Simulation summary

Ba3CrO5 (space group I4/mcm) by r2SCAN -> net spin moment 0.00 μ_B/atom
Ba2Bi3In (space group Pnma) by r2SCAN -> net spin moment 0.00 μ_B/atom
As16AuBe8Ge7(112) (space group I-4) by r2SCAN (remark: perhaps lowered by a distortion) -> surface energy σ 0.97 J m⁻²
SbTe2Se6 (space group C2/m), (20-1) surface by r2SCAN+D4 -> work function φ 5.41 eV
SrLa2O4 (space group Pnma), (001) surface by the study of adsorption in HSE06 (starting from r2SCAN's structures) -> DFT-HSE06 adsorption energy of atomic fluorine 0.71 eV
Co3Mg2Si (space group R-3m), elements: metals by PBEsol -> formation energy of the most stable exchange antisite pair 0.75 eV
CuO3Ta (space group C2/m) by r2SCAN -> formation energy of the most stable exchange antisite pair 2.86 eV
Na2ZnAlF7 (space group Imma) by HSE06 -> calculated smallest direct gap 7.38 eV
Al2O5Sr2 (space group Ima2), F in an interstitial position (F_i) by r2SCAN, against HSE06's band edges -> depth of the defect's deepest level from the nearer band edge 0.95 eV, acceptor level above the VBM 0.95 eV
O3Sc2 (space group R-3c), Co in an interstitial position (Co_i) by the study of a defect (r2SCAN, against HSE06's band edges) -> defect formation energy at mid-gap under the most favorable growth conditions 2.09 eV, energy to form the interstitial from its elemental reservoir at a mid-gap Fermi level 2.09 eV
Sc4Ni3Ru (space group P4/mmm) by r2SCAN -> formation energy -0.52 eV/atom
Co2Ir (space group P63/mmc) by r2SCAN -> shear modulus μ 117 GPa, elastic modulus 305 GPa